Crystal  Space group  Theory  Result
KLaFeAmO6  F-43m  hybrid DFT (HSE06)  maximum absolute local magnetic moment on Am (atomic-sphere integration) 4.14 Bohr magnetons; maximum absolute local magnetic moment on Fe (atomic-sphere integration) 3.91 Bohr magnetons
Ti5Rh6Al  Immm  DFT (r2SCAN)  shortest Rh–Al bond length 2.58 Å; shortest Ti–Rh bond length 2.62 Å